Simulation summary

With DFT (r2SCAN), we obtain for Zn5V4 (space group I4/mmm) a density of 7.13 g/cm³, an energy above competing phases of 17 meV/atom, a cohesive energy of 2.98 eV/atom and a states at Fermi level of 0.55 per eV per atom.

Calculations on Cs2ZrGe3O9 (space group P63/m) with DFT (r2SCAN) yield a bulk modulus of 62 GPa.

Calculations on 1T-titanium disulfide with r2SCAN+D4 yield a shear modulus of 29 GPa and a Young's modulus of 70 GPa.

Calculations on AlCa3Na3P4 (space group P63mc) with evGW0 yield a computed band gap of 2.44 eV.

With DFT (r2SCAN), we obtain for the (001) Hf2Te surface (space group C2/m) (remark: on (001), next to Hf) a barrier to splitting adsorbed H2O in r2SCAN of 0.46 eV, an energy of H2O's fragments side by side in r2SCAN of -2.37 eV and a transition-state energy for splitting H2O in r2SCAN of -0.324 eV.

With r2SCAN+rVV10, we obtain for Y2RhGa3 (space group Cm) a shear modulus of 45 GPa and a Young's modulus of 117 GPa.

With DFT (r2SCAN), we obtain for the (100) Ag24Sb7CS32 surface (space group Cm) a surface energy of 0.18 J/m².

Calculations on Ti3Mg2O8 (space group P63mc) with r2SCANh yield a computed least direct gap of 4.22 eV, a density of 3.78 g/cm³ and an energy above competing phases of 50 meV/atom.

Calculations on Cu3Pd2La3 (space group Cmcm) with DFT (r2SCAN) yield a formation energy of -0.48 eV per atom.

With DFT (r2SCAN), we obtain for the (311) CdBaGeTe4 surface (space group Ama2) a surface energy of 0.33 J/m².

With r2SCAN+rVV10, we obtain for Ba2S3 (space group I41md) a volume of 28.5 Å³ per atom.

Experiment gives GeSe (Pnma) a band gap of 1.08 eV (indirect). With hybrid DFT (HSE06), we obtain for α-germanium selenide a computed band gap of 1.38 eV.

With DFT (r2SCAN), we obtain for Ti15Hf8AuO48 (space group Cm) a volume of 11.6 Å³ per atom.

With r2SCAN+rVV10, we obtain for Mg5Rh3 (space group P4/mmm) a computed band gap of 0.00 eV.

In experiments on CaAl2O4 (orthorhombic), the density is 2.98 g/cm³ (single crystal). Calculations on CF-type monocalcium aluminate with DFT (r2SCAN) yield a density of 3.99 g/cm³, an energy above competing phases of 32 meV/atom and a cohesive energy of 6.24 eV/atom.

With DFT (r2SCAN), we obtain for VScO3 (space group Ibca) a shear modulus of 86 GPa and a Young's modulus of 226 GPa.